Calculated properties

With optB88-vdW//rev-vdW-DF2, we obtain for AlH2(N(CH3)2)(a) → AlH(N(CH3)2)(a) + H(a) on CoAl (110) with Al/Co termination (remark: the same calculation in rev-vdW-DF2 missed its lab check) an activation barrier from the adsorbed reactant of 0.02 eV and an energy of the transition state relative to the gas-phase reactant of -3.36 eV.
With r2SCAN, we obtain for the N dopant at the O site of amorphous In-Zn-O with cation ratio In:Zn = 1:5 (O site, d(O–Zn) = 2.08, 2.08 Å and d(O–In) = 2.20, 2.31 Å in the pristine structure) (remark: a learned potential made the glass; not checked against measurements, and a related check on crystals missed; one site in one model) a transition level above valence band (+1/-1) of 0.46 eV.
With r2SCAN+rVV10 on rescaled PBEsol geometries, we obtain for the [11-2]-oriented open step edge on the (111) face of Cu in Fm-3m, #225 (no reconstruction, monolayer-high) (remark: this method missed its lab check) a ratio of step energies (this one's per length to that of the B step (close-packed, with a triangular microfacet)) of 1.17 and a step formation energy per length (extrapolated to an isolated step from terraces 5.0 to 12.6 Å wide) of 143.6 meV/Å.
Calculations on the reaction [C4H9O3P]H* + Hf(OtBu)4 → [C4H9O3P]Hf(OtBu)3* + tBuOH (Hf(OtBu)4 = tetrakis(tert-butoxo)hafnium) at a full inhibitor layer of butylphosphonic acid (bound by BuPO3H2 + OH* → PC4H10O3* + H2O; 3.4 per nm²) on a-SiO2 slab with 4.1 surface OH per nm² (1.45 nm² surface unit cell, gas-phase pressure of 10 Pa) with transition-state theory on ωB97M-V//r2SCAN+rVV10 (remark: not checked against measurements; a chelated product may be lower; from a constrained structure, not a true saddle; one patch of a glass that a learned potential made; the slab has a lower form; the top may be a constrained point on the way into the layer; with estimated vibrations) yield a log10 of the reverse rate constant in s⁻¹ (250 °C) of 10.0.
With scalar-relativistic MP2, we obtain for the isolated neutral Be–Ba diatomic system (lowest electronic state found, relative to the separated-atom limit) (remark: not checked against measurements) an interaction energy (1 Å apart) of 60.39 eV, an interaction energy (1.1 Å apart) of 42.25 eV, an interaction energy (1.2 Å apart) of 29.53 eV, an interaction energy (2.2 Å apart) of 1.963 eV, an interaction energy (2.4 Å apart) of 1.365 eV and an interaction energy (2.6 Å apart) of 0.864 eV.
Calculations on CrB4 in Immm, #71 (relaxed using the r2SCAN functional, a the shortest axis and c the longest) with LAK (remark: the lattice has imaginary phonons at 295 K in one or more functionals) yield a ballistic conductance per area (across the (001) plane) of 0.244 ×10¹⁵ S/m², a ballistic conductance per area (across the (100) plane) of 0.110 ×10¹⁵ S/m², a ballistic conductance per area (across the (010) plane) of 0.274 ×10¹⁵ S/m², a ballistic conductance per area (across the (110) plane) of 0.171 ×10¹⁵ S/m², a ballistic conductance per area (across the (101) plane) of 0.160 ×10¹⁵ S/m² and a ballistic conductance per area (across the (011) plane) of 0.254 ×10¹⁵ S/m².
Calculations on a Ti interstitial in monoclinic HfO2 (charge -1, spin 1/2, about C1 symmetry, nucleus: O with 4 Hf at 2.10 to 2.25 Å, 3.24 Å from the atom with the most spin) with PBEsol on HSE06 geometries yield an isotropic ¹⁷O hyperfine coupling a of -14.4 MHz, an axial ¹⁷O hyperfine coupling b (A∥ = a + 2b) of -3.60 MHz, a quadrupole coupling eQVzz/h of ¹⁷O of -0.90 MHz and a net spin on the atom (in its Voronoi cell) of 0.050 electrons.
Calculations on the cleavage of the Ge–O bond in GeH3-OH by aqueous HCl (microsolvated by 3 additional H2O, c(preassociated etchant) = 1 mol/L, associative path) with DLPNO-CCSD(T)/CBS//B3LYP-D4 plus ωB97M-V/SMD solvation (remark: this method missed its lab check; no saddle was found, so a constrained structure stands in for it) yield a Gibbs energy of the second transition state relative to the separated reactants (Ge-O breaks, 25 °C) of -7.0 kJ/mol.
Calculations on the reaction Mo(CO)6 → Mo(CO)6* (between the inhibitors) at a full inhibitor layer of C6H6 (bound by C6H6 → C6H5* + ½ H2; 2.6 per nm²) on bare Mo(110) slab (1.54 nm² surface unit cell, gas-phase pressure of 10 Pa) with transition-state theory on r2SCAN+rVV10 (remark: not checked against measurements; from a constrained structure, not a true saddle; the inhibitors move aside, over an unknown barrier; the top may be a constrained point on the way into the layer; with estimated vibrations) yield a Arrhenius activation energy of the reaction from the adsorbed state (250 °C) of 0.74 eV, a log10 of the prefactor of the reaction from the adsorbed state in s⁻¹ (250 °C) of 10.8, a log10 of the rate constant of the reaction from the adsorbed state in s⁻¹ (250 °C) of 3.6, a log10 of the reverse rate constant in s⁻¹ (250 °C) of -14.9 and a log10 of the reaction probability per collision (250 °C) of -8.4.
Calculations on the reaction Si-O + NH3 → Si-NH2 + H-O of one molecule with one Si-O bond in non-crystalline Al2SiO5 (attack on Si in one SiO4 unit, breaking a representative 1.61 Å bond to the O that bridges 1 Si and 1 Al at 150°) with r2SCAN on r2SCAN+rVV10 geometries (remark: the same calculation in r2SCAN+rVV10 missed its lab check on reaction energies; a learned potential made the glass; other bonds change too; the search is unsure in glasses with a metal; the attacked bond doesn't fully break) yield a reaction energy (from the free gas and the empty glass, negative if favourable) of 1.80 eV.
Calculations on CH3CH* → CH2CH* + H* on W(110) with RPBE//rev-vdW-DF2 (remark: not checked against measurements) yield a reaction energy (each species adsorbed separately) of -0.73 eV.
Calculations on the reaction H* + H* → H2(g) (recombinative desorption) at the two atoms of one dimer (Ge-H and Ge-H) on Ge(001)-(2×1)-H surface (slab model with a 2.56 nm² lateral cell) with transition-state theory on rev-vdW-DF2//r2SCAN+rVV10 (remark: r2SCAN+rVV10 missed its lab check on barriers) yield a log10 of the rate constant of crossing the barrier in s⁻¹ (300 °C) of -1.6, a log10 of the rate constant of crossing the barrier in s⁻¹ (400 °C) of 0.7 and a log10 of the rate constant of crossing the barrier in s⁻¹ (500 °C) of 2.4.
Calculations on the reaction [C4H10N]* + MoCl5 → Cl* + [C4H10N]MoCl4 at a full inhibitor layer of butylamine (bound by BuNH2 → C4H10N* + ½ H2; 5.6 per nm²) on clean TiN(100) (1.78 nm² surface unit cell, gas-phase pressure of 10 Pa) with transition-state theory on rev-vdW-DF2//r2SCAN+rVV10 (remark: not checked against measurements; from a constrained structure, not a true saddle; in the adsorbed product the ligand only bridges to the surface; the top may be a constrained point on the way into the layer; with estimated vibrations) yield a log10 of the reverse rate constant in s⁻¹ (400 °C) of 6.0.
With rev-vdW-DF2, we obtain for solid-state SbF3 (molecular crystal, space group Ama2, 2 formula units per primitive cell) (remark: this method missed its lab check on differences between like compounds; the crystal's bond lengths may be wrong, to judge by measurements; this functional's sublimation energies depend on the pseudopotentials) a static sublimation energy (no vibrations) of 112.3 kJ/mol, a sublimation enthalpy at 298 K of 108.8 kJ/mol, an energy to separate the crystal into unrelaxed molecules of 169.5 kJ/mol and an energy change of a free molecule on relaxing from its shape in the crystal of -57.3 kJ/mol.
With HSE06, we obtain for a Cu interstitial in zeta-Nb2O5 a distance from the Cu atom to its nearest neighbour, O (charge +5) of 1.80 Å, a distance from the Cu atom to its nearest neighbour, O (charge +4) of 1.94 Å, a distance from the Cu atom to its nearest neighbour, O (charge +3) of 1.92 Å, a distance from the Cu atom to its nearest neighbour, O (charge +2) of 1.93 Å, a distance from the Cu atom to its nearest neighbour, O (charge +1) of 1.93 Å and a distance from the Cu atom to its nearest neighbour, O (charge 0) of 1.93 Å.
Calculations on the gas-phase reaction Pt(iPr-fmd)2 → Pt(iPr-fmd) + iPr-fmd (iPr-fmd: N,N'-diisopropylformamidinato) with PBE0-D3(BJ) yield a shortest Pt-N distance to the leaving ligand in the reactant of 2.038 Å, a longest Pt-N distance to the leaving ligand in the reactant of 2.067 Å, a total Wiberg-Mayer bond order to the leaving ligand of 0.93, a Bader charge on the leaving ligand in the reactant of -0.37 e and an electronic dissociation energy to unrelaxed fragments of 516 kJ/mol.
Calculations on wurtzite AlN alloyed with La at 33.3% of the cation sites ((0001) film, equibiaxial strain -1%, one SQS realization, cell contents Al32La16N48) with LDA (remark: the same calculation in r2SCAN+rVV10 missed its lab check) yield an electromechanical coupling kt² of 3.4 %.
Calculations on TiO2 in the rutile structure ((110) film strained 25% of the way to the lattice of IrO2, space group Cmm2, the ideal rutile cell's axes a ≤ b) with PBEsol (remark: the same calculation in PBEsol on the r2SCAN+rVV10 structure missed its lab check) yield an optical permittivity along a of 7.39, an optical permittivity along b of 7.39 and an optical permittivity along c of 8.49.
Calculations on the gas-phase dissociative electron attachment e⁻ + RhF6 → RhF5⁻ + F with ωB97M-V//ωB97X-D3(BJ) (remark: not checked against measurements; far from the other functionals) yield a thermochemical threshold energy at 0 K of -4.44 eV.
With r2SCAN, we obtain for a defect pair of a H interstitial and a H interstitial in 2H-WS2 in P6_3/mmc, #194 (2H polytype, at the measured lattice, charge 0, C2h symmetry, local vibrational mode: the highest of 5, mainly a stretch of H-H) a harmonic wavenumber of 4147 cm-1 and a harmonic wavenumber (D in place of H at both of the defect's H) of 2933 cm-1.
With transition-state theory on rev-vdW-DF2//r2SCAN+rVV10, we obtain for the reaction N-H* + Ru(EtCp)2 → N-Ru(EtCp)* + EtCpH (Ru(EtCp)2 = bis(ethylcyclopentadienyl)ruthenium) on amorphous Si2N2O (1.7 NH2/nm², 3.4 OH/nm², 3.4 NH/nm²) (1.18 nm² surface unit cell, gas-phase pressure of 10 Pa) (remark: this method missed its lab check on sticking probabilities; an upper limit; its edge-sharing tetrahedra may be unusually reactive; one patch of a glass that a learned potential made; the slab has a lower form; with estimated vibrations) a log10 of the net rate per site in s⁻¹, ignoring competing reactions (150 °C) of -19.6, a log10 of the net rate per site in s⁻¹, ignoring competing reactions (250 °C) of -15.0, a log10 of the net rate per site in s⁻¹, ignoring competing reactions (350 °C) of -12.1 and a log10 of the net rate per site in s⁻¹, ignoring competing reactions (450 °C) of -10.4.
With DD-r2SCAN, we obtain for a defect pair of an Al vacancy and an As vacancy in zinc blende AlAs (ground-state configuration in each charge state) (remark: not checked against measurements) a lowest principal value of the elastic dipole (positive if it expands the crystal) (charge -2, Fermi level at the valence band top) of -14.0 eV, a middle principal value of the elastic dipole (positive if it expands the crystal) (charge -2, Fermi level at the valence band top) of -14.0 eV and a highest principal value of the elastic dipole (positive if it expands the crystal) (charge -2, Fermi level at the valence band top) of -8.9 eV.
Calculations on the gas-phase dissociative electron attachment e⁻ + MgBr(NH2) → Mg(NH2) + Br⁻ with PBE0-D3(BJ)//ωB97X-D3(BJ) (remark: not checked against measurements) yield a thermochemical threshold energy at 0 K of 0.87 eV.
Calculations on a Sb substitutional on Ti in rutile TiO2 in P4_2/mnm, #136 with HSE06 (remark: a further charge may be stable; this method missed its lab check) yield a highest stable charge of 1 e and a lowest stable charge of 0.00 e.